{"formula": "ethylenediamine-assisted hydrolysis of the Si–N bond in the silicon nitride cluster model Si(NH2)3-NHSiH3 in aqueous solution", "case": "associative alternative to the lowest reaction path identified, at 1 M etchant with 3 more explicit waters", "xc": "ωB97M-V/C-PCM//B3LYP-D4", "remark": "this method missed its lab check; ωB97M-V's Si-N barriers are far below those from measured etch rates", "activation free energy at 25 °C (largest rise from the reactants or any earlier minimum) [kJ mol⁻¹]": 79.6}
{"formula": "splitting of chemisorbed CH2CHCH into adsorbed CHCHCH and a hydrogen adatom on Si-terminated CoSi2(111)", "xc": "harmonic transition-state theory on rev-vdW-DF2", "remark": "this method missed its lab check on barriers", "log₁₀ of the forward rate constant kf (s⁻¹) at 200 °C": 8.8, "log₁₀ of the forward rate constant kf (s⁻¹) at 300 °C": 9.6, "log₁₀ of the forward rate constant kf (s⁻¹) at 400 °C": 10.1, "log10 of the reverse reaction rate per site in s⁻¹ at unit coverages and 300 °C": 9.0}
{"formula": "splitting of chemisorbed CH3C(C)CH2 into adsorbed CH2C(C)CH2 and a hydrogen adatom on Al-terminated Al3Ta(110)", "xc": "rev-vdW-DF2", "remark": "not checked against measurements", "reaction energy at infinite separation of the adsorbed species [eV]": 0.47}
{"formula": "the reaction CHC* → CH* + C* on Ru/Si-terminated CsCl-type RuSi(110)", "xc": "rev-vdW-DF2", "remark": "this method missed its lab check; a much lower path may exist", "reaction barrier measured from the adsorbed reactant [eV]": 1.50}